Computed values

SrSn2Te3 (space group P-3m1), (11-20) surface, 11.3 Å film
functional: HISS
computed VBM–CBM gap: 0.90 eV

ScZrGa4 (space group F-43m, No. 216), substitutional W on the Zr site (W_{Zr}), on 1 of 4 sublattice sites
functional: SevenNet-0 (machine-learned potential)
substitutional energy: 2.13 eV

W2Co3Pt4 (100) (space group C2/m, No. 12), t_film = 12.1 Å
functional: HSEsol
remark: doubtful
work function: 4.25 eV

Ga6PAs4Sb (space group Pmm2, No. 25), substitutional Te on the As site (Te_{As}) (site 3 of 4), on 1 of 8 sublattice sites
functional: hybrid DFT (HSE06)
remark: doubtful: it includes the strain energy of another functional's geometry
substitutional energy: 1.25 eV

WCo5Al4 (space group P4/mmm, No. 123)
functional: PET-OMat-S (machine-learned potential)
formation energy from the elements: -0.47 eV atom⁻¹

Cs4Ta3BiO12 (space group Im-3m, No. 229)
functional: DFT-PBEsol
average volume per atom: 14.3 Å³/atom

BaAuBiSe3 (space group P21/m, No. 11)
functional: WC
remark: doubtful: it includes the strain energy of another functional's geometry
formation energy from the elements: -0.87 eV atom⁻¹

SmCuSi (space group P63/mmc, No. 194)
functional: r2SCAN+SOC
electronic density of states near the Fermi level (within about 0.4 eV): 1.265 states/eV per atom
maximum site-projected spin moment: 5.183 μ_B
maximum absolute local orbital moment: 0.895 μ_B

Sn2Te5 (010) (space group C2/m, No. 12), t_film = 8.6 Å
functional: BEEF-vdW
remark: doubtful: it includes the strain energy of another functional's geometry
surface formation energy: 0.32 J m⁻²

TiAuAl (space group Cmcm, No. 63)
functional: DFT (r2SCAN)
remark: doubtful: the average over energy may be far from the value at the Fermi level itself, and can even change the other way
electronic density of states near the Fermi level (within about 0.4 eV): 0.768 states/eV per atom

Ba2Bi2O7 (space group Imma, No. 74), substitutional Sr on the Ba site (Sr_{Ba}) (site 2 of 2), on 1 of 8 sublattice sites
functional: HISS
computed largest energy gap near the Fermi level: 2.345 eV
computed electronic gap between occupied and empty levels: 2.345 eV

CaLaAl2Si2 (space group C2/m, No. 12)
functional: hybrid DFT (HSE06)
computed VBM–CBM gap: 0.00 eV

Mg3RhCu2 (space group P4/mmm)
functional: DFT (r2SCAN)
unit cell dimension a: 3.140 Å
lattice parameter c: 9.152 Å
D_calc: 5.573 g/cc
mean nearest-neighbor separation: 2.684 Å
shortest interatomic distance: 2.664 Å

BeCd3Zn2Te6 (space group P1, No. 1), neutral Li interstitial defect (Li_{i}), supercell size: 24 atoms
functional: DFT-PBEsol
largest host-atom relaxation distance: 0.125 Å

Ti4InN2S (space group P-6m2), Tl substituting for In, 1 in 4
functional: r2SCAN+D3(BJ)-ATM
substitutional energy: 0.51 eV

Ba2Pd6GeAs (11-20) (space group R-3m, No. 166), t_film = 13.3 Å
functional: DFT-PBEsol
work function: 3.94 eV

CsScHgF6 (space group P312, No. 149), neutral native Cs interstitial (Cs_{i}), supercell size: 27 atoms
functional: DFT (r2SCAN)
remark: doubtful
total magnetization of the cell: 1 μ_B
maximum site-projected spin moment: 0.214 μ_B

CuO (space group P42/mmc), Pb substituting for Cu, 12.5% Pb
functional: DFT (r2SCAN)
lattice parameter c: 5.204 Å
⟨d⟩ from the doped site to its 4 NNs: 2.337 Å
per-atom volume change ΔV/V_0: 9.081 %

IrCo6Ni5 (001) (space group Immm, No. 71), t_film = 15.7 Å
functional: DFT (LDA)
electronic density of states near the Fermi level (within about 0.2 eV): 1.477 states/eV per atom
degree of spin polarisation around E_F: -52.18 %
maximum site-projected spin moment: 1.880 μ_B

Ag2HgGeTe4 (space group I-42m), (100) surface, 12.7 Å film
functional: PET-OMAD-S+D3(BJ) (machine-learned potential)
surface formation energy: 0.63 J m⁻²

Fe2NiGa (space group I4/mmm, No. 139)
functional: DFT-PBEsol
elastic stiffness c12: 216.8 GPa
elastic stiffness c13: 138.9 GPa
elastic stiffness c33: 265.9 GPa
elastic stiffness c44: 107.2 GPa
maximum site-projected spin moment: 2.187 μ_B
VRH Poisson's ratio: 0.370

Cu3Au-type VIr3, substitutional Mg on the vanadium site (Mg_{V}), 12.5% Mg doping
functional: r2SCAN-L
electronic density of states near the Fermi level (within about 0.4 eV): 0.651 states/eV per atom

CaGa2Sn (space group Pnma)
functional: DFT (r2SCAN)
electronic density of states near the Fermi level (within about 0.4 eV): 0.241 states/eV per atom

Mg6Pt2Ag (10-11) (space group P-3m1, No. 164), t_film = 14.4 Å
functional: DFT-PBEsol
surface formation energy: 0.92 J m⁻²

LiYS2 (space group I41/amd), (110) surface, 9.5 Å film
functional: DFT (r2SCAN)
VBM depth below vacuum: 4.98 eV

Fe2Si3Ge5As3P5 (space group P1, No. 1)
functional: hybrid DFT (HSE06)
remark: doubtful: it includes the strain energy of another functional's geometry
excess enthalpy over a mechanical mixture of P1 Fe2Si8As3P5 and P1 Fe2Ge8As3P5: 15.02 meV atom⁻¹

InNiSb (space group F-43m), (110) surface, 8.7 Å film
functional: SevenNet-l3i5 (machine-learned potential)
surface formation energy: 0.60 J m⁻²

LiInP2O7 (space group P21), Na substituting for Li, 1 in 6
functional: r2SCAN+D4
remark: doubtful: the cell isn't fully relaxed
substitutional energy: 0.25 eV

Sc2Ga3Al3N8 (space group Pm, No. 6), neutral vacant N site (Vac_{N}) (next to 1 Al and 3 Sc), 32-atom cell, μ_i = μ_i(pure element)
functional: DFT-PBEsol
defect formation energy: 4.52 eV

C15 ZrFe2, neutral vacant Zr site (Vac_{Zr}), supercell size: 24 atoms
functional: SCAN
electronic density of states near the Fermi level (within about 0.4 eV): 0.736 states/eV per atom
degree of spin polarisation around E_F: -36.09 %
total magnetization of the cell: 27.96 μ_B
maximum site-projected spin moment: 2.465 μ_B

HfNAt (space group Pmmn, No. 59), atomically thin sheet, layer number N = 1
functional: rVV10
formation energy from the elements: -1.37 eV atom⁻¹

CdGaAsS (space group R3m), (11-20) surface, 8.1 Å film
functional: DFT-PBEsol
surface formation energy: 0.52 J m⁻²